DFT-r2SCAN run on FePd8Cu2 in C2/m finished: electronic DOS in a window of about ±0.4 eV centered on the Fermi energy = 0.806 states/eV per atom, spin polarization P close to the Fermi level = -29.39 %, maximum site-projected spin moment = 3.627 μB
mTASK run on Au9ZnGa2 in P4/mmm finished: electronic DOS in a window of about ±0.4 eV centered on the Fermi energy = 0.317 states/eV per atom
DFT-r2SCAN run on intermetallic Zr8Zn4InGa3 in Immm, ε_biax = -4.5% in the (010) plane finished: electronic DOS in a window of about ±0.4 eV centered on the Fermi energy = 0.671 states/eV per atom, total energy per atom referenced to zero strain = 31.20 meV/atom, avg. in-plane stress (+ = tension) = -6.080 GPa
rev-vdW-DF2 run on TaSe2 in P-6m2 finished: electronic DOS in a window of about ±0.4 eV centered on the Fermi energy = 0.678 states/eV per atom
DFT-r2SCAN run on intermetallic NbTa5Mo6 in Immm, +5.4% shear, axes [001] and [010] finished: electronic DOS in a window of about ±0.4 eV centered on the Fermi energy = 0.711 states/eV per atom, total energy per atom referenced to zero strain = 9.135 meV/atom, stress in shear = 3.447 GPa
r2SCAN+D3(BJ) run on B5Al3PSb7 in Pmm2 finished: electronic DOS in a window of about ±0.4 eV centered on the Fermi energy = 0.059 states/eV per atom
HLE17 run on silver manganese vanadium sulfide (Ag3Mn3VS8) in R-3m finished: electronic DOS in a window of about ±0.4 eV centered on the Fermi energy = 0.342 states/eV per atom, spin polarization P close to the Fermi level = 97.86 %, maximum site-projected spin moment = 3.962 μB
MS-PBEl run on indium bismuth sulfide (In2BiS4) in Imma, under uniaxial strain of +1.5% in the [010] direction (remark: doubtful: the average over energy may be far from the value at the Fermi level itself, and can even change the other way) finished: electronic DOS in a window of about ±0.4 eV centered on the Fermi energy = 0.251 states/eV per atom
DFT-r2SCAN run on Cu2ZnTiS2Se2 in Ama2 finished: electronic DOS in a window of about ±0.4 eV centered on the Fermi energy = 0.374 states/eV per atom, spin polarization P close to the Fermi level = 41.50 %, maximum site-projected spin moment = 0.363 μB, energy relative to the Fmm2 ordering = 74.02 meV/atom
DFT (LDA) run on ruthenium zirconium nitride (RuZr5N5) in C2/m finished: electronic DOS in a window of about ±0.4 eV centered on the Fermi energy = 0.572 states/eV per atom
DFT-PBEsol run on molybdenum ruthenium iridium oxide (MoRuIrO6) in P-3m1 finished: electronic DOS in a window of about ±0.4 eV centered on the Fermi energy = 0.352 states/eV per atom, spin polarization P close to the Fermi level = -23.13 %
AM05 run on yttrium telluride (Y8Te3) in R-3m finished: electronic DOS in a window of about ±0.4 eV centered on the Fermi energy = 1.182 states/eV per atom
DFT-PBEsol run on intermetallic Zr2CrMnCo2 in Cmcm, ε_biax = -1.5% in the (100) plane (remark: doubtful) finished: electronic DOS in a window of about ±0.4 eV centered on the Fermi energy = 1.197 states/eV per atom, spin polarization P close to the Fermi level = -5.18 %, maximum site-projected spin moment = 1.379 μB, total energy per atom referenced to zero strain = 7.142 meV/atom, avg. in-plane stress (+ = tension) = -5.666 GPa
DFT-PBEsol run on Au4Ag3CdIn in P-1, P-1 order with 100% unlike pairs finished: electronic DOS in a window of about ±0.4 eV centered on the Fermi energy = 0.281 states/eV per atom, energy relative to the Cm ordering = -1.053 meV/atom
DFT-r2SCAN run on nickel copper indium antimonide (Ni5Cu4In2Sb) in P3m1 finished: electronic DOS in a window of about ±0.4 eV centered on the Fermi energy = 0.624 states/eV per atom
r2SCAN+rVV10 run on intermetallic Sc2MnPt9 in I4/mmm, ordering with I4/mmm symmetry, 67% of pairs unlike (remark: not the ground state) finished: electronic DOS in a window of about ±0.4 eV centered on the Fermi energy = 0.709 states/eV per atom, spin polarization P close to the Fermi level = 11.96 %, maximum site-projected spin moment = 4.237 μB
DFT-HSE06 run on Ba8Cu3Au3Zn2 in P1 finished: electronic DOS in a window of about ±0.4 eV centered on the Fermi energy = 0.631 states/eV per atom
vdW-DF run on copper molybdenum oxide (CuMoO4) in C2/c finished: electronic DOS in a window of about ±0.4 eV centered on the Fermi energy = 0.446 states/eV per atom, spin polarization P close to the Fermi level = -29.71 %, maximum site-projected spin moment = 0.497 μB
revTPSS run on strontium tantalum titanium oxide (Sr3Ta2TiO9) in P-3m1 finished: electronic DOS in a window of about ±0.4 eV centered on the Fermi energy = 0.228 states/eV per atom
MS-PBEl run on calcium bismuth oxide (Ca7Bi3O2) in I4/mmm, ε_biax = +0.8% in the (001) plane finished: electronic DOS in a window of about ±0.4 eV centered on the Fermi energy = 0.375 states/eV per atom
DFT-r2SCAN run on zirconium zinc nitride (Zr3ZnN2) in P63/mmc finished: electronic DOS in a window of about ±0.4 eV centered on the Fermi energy = 0.470 states/eV per atom
DFT-PBEsol run on Zr3O in P-31c, on the lattice of Ti3O finished: electronic DOS in a window of about ±0.4 eV centered on the Fermi energy = 0.505 states/eV per atom
DFT-PBEsol run on platinum hafnium germanide (Pt6HfGe4) in P-6m2 finished: electronic DOS in a window of about ±0.4 eV centered on the Fermi energy = 0.337 states/eV per atom, Voigt–Reuss–Hill shear modulus = 35.10 GPa, VRH Young's modulus = 98.77 GPa, c11 = 211.6 GPa, c12 = 135.0 GPa, c13 = 176.8 GPa
MS-B86bl run on CePt2Zn3 in P6/mmm finished: electronic DOS in a window of about ±0.4 eV centered on the Fermi energy = 1.055 states/eV per atom, spin polarization P close to the Fermi level = 51.44 %, maximum site-projected spin moment = 0.683 μB